Relaxed structures from a DFT study of Si on P's site at the Ga core of the 90° Shockley partial in GaP (F-43m)

They can include metastable forms and reference structures, such as a clean host or a free molecule. Learned potentials proposed many of the starting structures, and made any amorphous part.

The defect in the dipole's cell (Ga288P287Si, net moment 1 μB), relaxed in r2SCAN:
576
Lattice="18.8726 -18.9398 0.0166 21.1277 18.9398 -0.0294 0 0 15.4207" pbc="T T T"
P 19.667 -16.18 0.018
Ga 21.87 -15.382 0.014
P 15.08 -13.018 0.017
P 21.764 -13.02 0.011
Ga 17.311 -12.225 0.015
Ga 23.962 -12.207 0.009
P 10.559 -9.876 0.018
P 17.277 -9.858 0.014
P 23.929 -9.853 0.008
Ga 12.797 -9.056 0.007
Ga 19.507 -9.074 0.01
P 19.537 -6.709 0.012
P 26.158 -6.716 0.003
Ga 28.375 -5.955 0.015
Ga 8.262 -5.904 0.006
Ga 15.082 -5.896 0.017
Ga 21.766 -5.92 0.006
P 21.883 -3.554 0.004
P 28.439 -3.591 0.003
P 34.836 -3.636 -0.006
P 15.187 -3.528 0.031
Ga 3.652 -2.776 0.003
Ga 17.462 -2.756 0.021
P 3.327 -0.415 0.047
Ga 1.087 0.396 0.025
Ga 20.017 0.402 0.011
P 34.095 2.708 0.011
P 20.321 2.755 0.007
P 13.816 2.891 -0.003
Ga 16.007 3.616 0.005
Ga 22.569 3.554 -0.004
Ga 36.321 3.557 -0.003
P 29.435 5.849 0.024
P 22.679 5.915 -0.001
P 16.074 5.957 0.008
Ga 18.281 6.728 0
Ga 24.922 6.69 -0.001
Ga 31.683 6.671 -0.002
P 11.67 9.068 -0.014
P 18.294 9.079 0.004
P 24.953 9.056 -0.004
Ga 13.88 9.831 0.022
Ga 27.191 9.843 0.004
Ga 20.505 9.864 -0.004
P 20.463 12.222 -0.006
P 27.162 12.214 -0.014
Ga 16.051 12.959 -0.006
Ga 22.677 13.008 -0.013
P 22.567 15.368 -0.021
Ga 18.131 16.152 -0.015
P 17.766 -0.402 0.052
Ga 29.427 3.458 0.068
P 13.852 12.173 0.059
Ga 30.665 -2.886 0.199
Ga 13.352 0.6 0.234
P 31.273 -0.596 0.715
Ga 11.105 0.636 1.234
P 33.324 -0.594 1.658
P 11.705 -3.416 1.842
P 27.683 -0.465 1.835
P 10.577 2.891 1.792
P 16.34 -16.175 1.946
Ga 18.557 -15.376 1.944
P 18.437 -13.017 1.94
P 25.068 -13.017 1.923
Ga 13.915 -12.263 1.944
Ga 20.654 -12.231 1.935
P 13.907 -9.874 1.938
P 20.615 -9.869 1.934
P 27.223 -9.864 1.922
Ga 9.438 -9.057 1.946
Ga 16.15 -9.073 1.943
Ga 22.829 -9.078 1.933
Ga 29.441 -9.13 1.927
P 29.429 -6.8 1.931
P 9.44 -6.666 1.931
P 16.184 -6.698 1.95
P 22.853 -6.719 1.931
Ga 18.432 -5.919 1.941
Ga 25.068 -5.939 1.926
Ga 11.687 -5.812 1.89
P 4.806 -3.567 1.935
P 18.55 -3.552 1.949
P 25.157 -3.578 1.916
Ga 33.751 -2.914 1.935
Ga 7.037 -2.765 1.944
Ga 20.801 -2.755 1.928
Ga 27.373 -2.824 1.921
Ga 14.048 -2.705 1.94
P 21.118 -0.401 1.916
Ga 23.39 0.399 1.855
Ga 37.771 0.405 1.913
P 4.113 2.753 1.921
P 17.017 2.761 1.943
P 23.69 2.75 1.91
Ga 32.846 3.419 1.933
Ga 25.977 3.507 1.91
Ga 6.299 3.567 1.888
Ga 19.243 3.554 1.936
Ga 12.73 3.725 1.879
P 32.796 5.825 1.921
P 19.351 5.916 1.932
P 26.052 5.881 1.92
P 12.773 6.038 1.921
Ga 8.381 6.738 1.884
Ga 14.992 6.743 1.933
Ga 21.575 6.707 1.927
P 28.33 9.043 1.932
P 14.99 9.079 1.948
P 21.607 9.069 1.926
Ga 17.193 9.861 1.934
Ga 23.834 9.853 1.923
P 17.149 12.211 1.936
P 23.801 12.218 1.918
Ga 19.348 13.006 1.924
Ga 26.028 13.007 1.915
P 19.238 15.364 1.916
Ga 21.432 16.164 1.908
P 21.135 18.528 1.912
Ga 31.627 -6.049 2.031
P 6.725 -0.4 1.987
Ga 4.447 0.396 1.956
Ga 16.73 0.404 2.004
P 30.49 2.645 2.049
Ga 28.311 6.654 1.955
P 31.585 -3.715 2.15
P 14.479 -0.366 2.057
Ga 29.845 0.352 2.324
Si 10.559 -0.295 3.469
Ga 26.592 0.37 3.731
P 12.801 -6.642 3.838
P 28.319 -3.772 3.835
Ga 24.103 -2.773 3.839
Ga 10.543 -2.669 3.796
P 24.377 -0.416 3.814
P 36.607 -0.414 3.778
Ga 1.1 0.397 3.85
Ga 34.3 0.376 3.76
Ga 7.932 0.483 3.823
P 34.058 2.729 3.844
P 7.4 2.799 3.824
P 13.713 2.847 3.833
Ga 22.582 3.546 3.842
Ga 36.307 3.543 3.833
Ga 9.549 3.662 3.758
P 22.687 5.91 3.848
P 9.492 5.995 3.811
Ga 24.93 6.688 3.847
P 24.961 9.059 3.847
P 27.184 12.229 3.842
Ga 22.671 13.003 3.845
P 22.56 15.364 3.836
Ga 18.121 16.17 3.836
P 19.676 -16.181 3.867
Ga 21.882 -15.386 3.861
P 15.072 -13.031 3.867
P 21.76 -13.03 3.861
Ga 17.305 -12.236 3.864
Ga 23.964 -12.243 3.852
P 10.556 -9.884 3.872
P 17.276 -9.869 3.864
P 23.914 -9.89 3.856
Ga 19.505 -9.083 3.861
Ga 26.117 -9.113 3.85
Ga 12.787 -9.038 3.857
P 26.112 -6.775 3.853
P 19.539 -6.719 3.861
Ga 28.331 -6.088 3.857
Ga 8.292 -5.88 3.864
Ga 15.065 -5.879 3.874
Ga 21.764 -5.925 3.855
P 21.877 -3.563 3.85
P 34.83 -3.605 3.89
P 8.264 -3.505 3.854
P 15.149 -3.503 3.886
Ga 3.644 -2.784 3.86
Ga 17.443 -2.746 3.873
P 3.341 -0.421 3.853
P 17.778 -0.394 3.928
Ga 20.049 0.4 3.869
Ga 13.343 0.519 3.929
P 27.072 2.702 3.862
P 20.334 2.754 3.855
Ga 15.956 3.571 3.864
P 29.425 5.847 3.909
P 16.044 5.929 3.867
Ga 18.261 6.707 3.859
Ga 31.68 6.659 3.857
Ga 11.687 6.771 3.852
P 11.669 9.098 3.857
P 18.284 9.065 3.861
Ga 13.892 9.821 3.884
Ga 20.497 9.857 3.855
Ga 27.2 9.852 3.855
P 13.867 12.151 3.921
P 20.457 12.217 3.852
Ga 16.046 12.98 3.87
Ga 29.404 3.459 3.969
Ga 30.439 -2.923 4.074
P 29.858 -0.616 4.566
P 27.798 -0.62 5.489
Ga 10.532 0.657 5.613
Ga 27.328 -2.926 5.747
P 6.723 -0.383 5.712
P 33.397 -0.449 5.732
Ga 4.454 0.396 5.74
Ga 37.731 0.396 5.724
Ga 8.385 6.74 5.746
P 21.135 18.537 5.733
P 16.316 -16.18 5.792
Ga 18.542 -15.388 5.79
P 18.427 -13.025 5.793
P 25.07 -13.014 5.778
Ga 13.947 -12.226 5.795
Ga 20.646 -12.24 5.788
P 13.923 -9.85 5.781
P 20.606 -9.878 5.789
P 27.224 -9.861 5.778
Ga 9.438 -9.065 5.804
Ga 16.163 -9.066 5.79
Ga 22.819 -9.089 5.78
Ga 29.436 -9.108 5.804
P 29.423 -6.778 5.807
P 9.438 -6.673 5.795
P 16.197 -6.698 5.786
P 22.837 -6.732 5.784
Ga 25.052 -5.967 5.78
Ga 18.441 -5.92 5.787
Ga 11.687 -5.836 5.78
P 4.813 -3.565 5.785
P 18.562 -3.558 5.784
P 25.115 -3.614 5.773
P 11.706 -3.442 5.75
Ga 7.041 -2.75 5.766
Ga 20.81 -2.761 5.78
Ga 33.71 -2.806 5.805
Ga 14.021 -2.679 5.816
P 21.128 -0.407 5.784
Ga 16.62 0.416 5.832
Ga 23.366 0.407 5.761
P 4.122 2.754 5.762
P 17.008 2.764 5.793
P 23.674 2.757 5.776
P 10.572 2.953 5.76
Ga 19.245 3.548 5.78
Ga 25.946 3.533 5.768
Ga 32.923 3.525 5.81
Ga 6.306 3.573 5.761
Ga 12.785 3.68 5.802
P 19.354 5.913 5.784
P 26.042 5.899 5.781
P 32.844 5.896 5.783
P 12.772 6.007 5.784
Ga 14.989 6.737 5.803
Ga 21.58 6.703 5.777
Ga 28.299 6.675 5.817
P 14.988 9.075 5.814
P 21.611 9.067 5.779
P 28.325 9.056 5.791
Ga 17.193 9.858 5.79
Ga 23.839 9.851 5.776
P 17.151 12.207 5.792
P 23.806 12.218 5.771
Ga 19.347 13.017 5.778
Ga 26.034 13.008 5.768
P 19.236 15.378 5.768
Ga 21.433 16.174 5.761
Ga 31.629 -6.032 5.857
P 31.585 -3.702 5.928
P 14.272 -0.306 5.94
P 30.679 2.702 5.899
Ga 31.206 0.392 6.185
Ga 10.431 -2.733 7.639
P 9.844 -0.405 7.55
P 24.526 -0.414 7.624
Ga 26.845 0.372 7.565
P 19.672 -16.183 7.711
Ga 21.876 -15.391 7.706
P 15.077 -13.021 7.725
P 21.763 -13.029 7.709
Ga 17.308 -12.228 7.723
Ga 23.959 -12.213 7.696
P 10.56 -9.88 7.735
P 17.275 -9.86 7.721
P 23.921 -9.862 7.705
Ga 12.799 -9.063 7.714
Ga 19.505 -9.076 7.717
Ga 26.129 -9.08 7.703
P 12.83 -6.682 7.689
P 19.536 -6.711 7.719
P 26.137 -6.733 7.711
Ga 28.35 -5.98 7.728
Ga 8.269 -5.903 7.723
Ga 15.085 -5.9 7.711
Ga 21.765 -5.922 7.713
P 21.881 -3.556 7.711
P 28.389 -3.634 7.711
P 34.814 -3.609 7.724
P 8.19 -3.536 7.719
P 15.196 -3.531 7.698
Ga 3.672 -2.762 7.717
Ga 17.472 -2.756 7.71
Ga 24.113 -2.76 7.699
P 3.406 -0.396 7.701
P 17.792 -0.403 7.704
P 36.728 -0.415 7.676
Ga 34.487 0.344 7.673
Ga 1.123 0.396 7.688
Ga 7.629 0.413 7.723
Ga 20.037 0.402 7.69
P 27.112 2.719 7.667
P 34.085 2.707 7.72
P 7.364 2.783 7.699
P 20.329 2.757 7.709
P 13.834 2.91 7.734
Ga 16.024 3.629 7.732
Ga 22.575 3.555 7.702
Ga 36.308 3.552 7.705
Ga 9.503 3.683 7.707
P 29.434 5.847 7.74
P 22.683 5.916 7.708
P 9.471 6.009 7.686
P 16.084 5.969 7.728
Ga 18.29 6.736 7.716
Ga 24.926 6.691 7.71
Ga 31.684 6.664 7.718
Ga 11.683 6.752 7.715
P 11.672 9.08 7.709
P 18.301 9.088 7.717
P 24.957 9.06 7.708
Ga 13.882 9.843 7.743
Ga 27.194 9.847 7.718
Ga 20.511 9.874 7.707
P 20.469 12.234 7.703
P 27.168 12.22 7.704
Ga 16.039 12.986 7.714
Ga 22.685 13.02 7.698
P 22.582 15.382 7.687
Ga 18.114 16.163 7.697
Ga 29.426 3.455 7.787
P 13.846 12.184 7.777
Ga 30.588 -2.881 7.883
Ga 13.387 0.615 7.994
P 31.098 -0.637 8.291
Ga 11.201 0.613 9.134
P 11.779 -3.451 9.523
P 33.335 -0.503 9.521
P 16.34 -16.176 9.648
Ga 18.555 -15.379 9.643
P 18.439 -13.018 9.645
P 25.05 -12.98 9.622
Ga 20.654 -12.233 9.639
P 13.91 -9.875 9.648
P 20.613 -9.871 9.642
P 27.218 -9.841 9.633
Ga 22.826 -9.08 9.637
Ga 29.44 -9.116 9.647
P 29.43 -6.789 9.644
P 22.847 -6.721 9.64
P 9.451 -6.65 9.648
Ga 18.433 -5.915 9.648
Ga 25.06 -5.94 9.636
Ga 11.711 -5.84 9.595
P 25.144 -3.58 9.631
P 18.55 -3.548 9.65
Ga 20.803 -2.754 9.635
Ga 27.36 -2.828 9.633
Ga 14.123 -2.704 9.626
P 27.656 -0.469 9.575
P 21.119 -0.399 9.616
Ga 23.393 0.398 9.563
Ga 37.793 0.402 9.601
P 4.086 2.755 9.625
P 23.694 2.75 9.619
P 10.573 2.856 9.586
Ga 25.981 3.507 9.622
Ga 6.246 3.616 9.602
Ga 19.265 3.561 9.645
Ga 12.735 3.7 9.637
P 32.801 5.815 9.638
P 19.365 5.922 9.642
P 26.056 5.884 9.631
Ga 21.586 6.716 9.638
Ga 8.366 6.768 9.604
P 28.336 9.05 9.646
P 21.616 9.079 9.636
Ga 17.192 9.865 9.644
Ga 23.843 9.867 9.634
P 17.149 12.216 9.641
P 23.814 12.233 9.629
Ga 19.349 13.013 9.631
Ga 26.044 13.033 9.632
P 19.241 15.368 9.618
Ga 21.435 16.169 9.61
P 21.162 18.533 9.581
Ga 13.917 -12.266 9.656
Ga 16.152 -9.071 9.65
Ga 9.441 -9.048 9.663
P 16.184 -6.694 9.652
Ga 31.622 -6.007 9.743
P 4.834 -3.54 9.654
Ga 33.741 -2.807 9.66
Ga 7.064 -2.701 9.677
P 14.641 -0.385 9.708
Ga 4.471 0.4 9.662
Ga 16.834 0.401 9.675
P 17.052 2.765 9.652
Ga 32.86 3.401 9.658
P 12.775 6.022 9.651
Ga 14.991 6.741 9.654
Ga 28.316 6.656 9.671
P 14.989 9.08 9.663
P 31.581 -3.675 9.836
P 6.756 -0.338 9.756
P 30.5 2.627 9.757
Ga 29.841 0.329 9.994
P 11.354 -0.37 11.287
Ga 34.445 0.372 11.43
P 28.325 -3.761 11.548
Ga 10.75 -2.663 11.493
P 3.315 -0.414 11.54
P 24.36 -0.414 11.537
P 36.728 -0.407 11.528
Ga 1.089 0.398 11.54
Ga 26.573 0.375 11.456
P 13.757 2.772 11.541
P 7.292 2.892 11.541
Ga 36.319 3.55 11.546
Ga 9.478 3.687 11.509
P 9.472 6.019 11.518
P 22.557 15.365 11.541
Ga 18.141 16.176 11.547
P 19.66 -16.181 11.574
Ga 21.86 -15.382 11.572
P 15.085 -13.024 11.578
P 21.752 -13.025 11.57
Ga 17.314 -12.229 11.573
Ga 23.951 -12.229 11.564
P 10.561 -9.883 11.584
P 17.279 -9.861 11.575
P 23.909 -9.878 11.567
Ga 19.509 -9.078 11.572
Ga 26.111 -9.097 11.562
Ga 12.794 -9.041 11.57
P 26.11 -6.762 11.565
P 19.537 -6.713 11.574
P 12.812 -6.647 11.555
Ga 28.331 -6.076 11.567
Ga 15.075 -5.879 11.584
Ga 21.763 -5.923 11.569
Ga 8.337 -5.792 11.578
P 21.871 -3.56 11.567
P 34.845 -3.598 11.577
P 15.17 -3.505 11.599
P 8.359 -3.374 11.574
Ga 3.637 -2.775 11.567
Ga 24.099 -2.772 11.557
Ga 17.461 -2.742 11.584
P 17.815 -0.392 11.639
Ga 13.553 0.393 11.628
Ga 20.07 0.401 11.581
P 27.072 2.702 11.575
P 34.089 2.725 11.567
P 20.349 2.758 11.567
Ga 15.963 3.557 11.571
Ga 22.592 3.553 11.553
P 29.431 5.836 11.621
P 16.052 5.916 11.576
P 22.697 5.919 11.559
Ga 18.264 6.704 11.568
Ga 24.94 6.704 11.556
Ga 31.685 6.658 11.566
Ga 11.677 6.768 11.571
P 11.669 9.098 11.57
P 18.286 9.061 11.567
P 24.978 9.079 11.557
Ga 13.888 9.832 11.594
Ga 20.498 9.857 11.563
Ga 27.22 9.886 11.565
P 13.868 12.165 11.624
P 20.458 12.217 11.558
P 27.22 12.276 11.554
Ga 16.05 12.991 11.573
Ga 22.671 13.006 11.553
Ga 29.414 3.44 11.675
Ga 30.449 -2.911 11.772
Ga 7.747 0.584 11.755
P 29.885 -0.608 12.307
Ga 9.946 0.589 12.854
P 27.809 -0.605 13.204
P 33.479 -0.448 13.398
Ga 37.805 0.403 13.45
P 10.53 2.83 13.398
P 16.328 -16.178 13.511
Ga 18.547 -15.381 13.508
P 18.433 -13.019 13.506
P 25.047 -12.983 13.503
Ga 13.954 -12.222 13.505
Ga 20.65 -12.234 13.503
P 20.609 -9.872 13.502
P 13.927 -9.846 13.497
P 27.22 -9.843 13.487
Ga 9.441 -9.052 13.508
Ga 16.166 -9.061 13.503
Ga 22.823 -9.084 13.498
Ga 29.436 -9.098 13.512
P 29.431 -6.765 13.514
P 9.448 -6.655 13.502
P 16.195 -6.691 13.506
P 22.842 -6.727 13.499
Ga 25.057 -5.959 13.495
Ga 18.44 -5.915 13.504
Ga 11.702 -5.833 13.499
P 4.801 -3.57 13.486
P 18.556 -3.551 13.509
P 25.128 -3.606 13.49
P 11.753 -3.44 13.502
Ga 27.343 -2.909 13.459
Ga 20.805 -2.757 13.499
Ga 33.746 -2.811 13.493
Ga 7.016 -2.716 13.474
Ga 14.069 -2.683 13.548
P 6.483 -0.397 13.488
P 21.113 -0.402 13.516
Ga 4.3 0.391 13.5
Ga 23.35 0.411 13.483
P 4.073 2.76 13.485
P 17.025 2.759 13.503
P 23.673 2.761 13.491
Ga 19.253 3.548 13.491
Ga 25.945 3.54 13.477
Ga 32.946 3.532 13.51
Ga 6.245 3.611 13.487
Ga 12.729 3.592 13.465
P 12.758 5.944 13.479
P 19.358 5.913 13.494
P 26.043 5.906 13.491
P 32.851 5.9 13.494
Ga 14.967 6.711 13.501
Ga 21.582 6.703 13.486
Ga 28.302 6.679 13.521
Ga 8.369 6.759 13.451
P 14.98 9.057 13.516
P 21.611 9.066 13.488
P 28.33 9.063 13.498
Ga 17.187 9.842 13.494
Ga 23.838 9.851 13.484
P 17.153 12.192 13.49
P 23.802 12.215 13.478
Ga 19.349 13.006 13.487
Ga 26.028 13.01 13.474
P 19.243 15.365 13.477
Ga 21.436 16.169 13.472
P 21.178 18.536 13.46
Ga 31.639 -6.021 13.565
P 31.61 -3.683 13.632
Ga 16.674 0.407 13.563
P 30.703 2.691 13.618
P 14.384 -0.329 13.682
Ga 31.32 0.394 13.887
P 9.783 -0.38 15.028
Ga 10.397 -2.674 15.336
P 24.522 -0.411 15.337
Ga 26.835 0.38 15.265
Ga 34.549 0.362 15.301
Ga 9.486 3.66 15.315
Ga 26.139 -9.07 15.42
P 12.826 -6.673 15.415
P 8.177 -3.542 15.409
Ga 24.115 -2.758 15.41
P 36.766 -0.419 15.387
Ga 7.588 0.369 15.383
P 27.111 2.725 15.375
P 7.349 2.756 15.378
P 9.463 5.993 15.367
Ga 11.675 6.736 15.394
